Formula	Symmetry	Case	Theory	Result	experiment
CdSnO3	C2/m	-	PBE+D3	volume 13.8 Å³ per atom	-
L12 AuCu3	Pm-3m	(111) surface, 12.9 Å film	DFT-r2SCAN	surface energy 1.31 J/m²	-
BaS2 (010) surface	C2/c	9.6 Å film	PBE+D4	ionization energy 4.41 eV	-
Y3ScPt4Bi4	P-43m	-	DFT (LDA)	calculated band gap 0.00 eV	-
chalcopyrite CuGaSe2 (110) surface	I-42d	5.9 Å film	DFT (LDA)	electron affinity 4.98 eV	CuGaSe2 (I-42d): electron affinity = 4 eV
Hf2ZrCN2 (10-10) surface	P-3m1	8.4 Å film	DFT-PBE	surface energy 2.69 J/m²	-
ordered Sn0.5Ge0.5Se	Pmc21	-	DFT (LDA)	hole mass (harmonic mean over directions) 0.354 m_e	-
wurtzite AlN	P63mc	Ge substituting for Al, 1 in 24	MACE-MPA-0 (machine-learned potential)	substitution energy 3.04 eV	-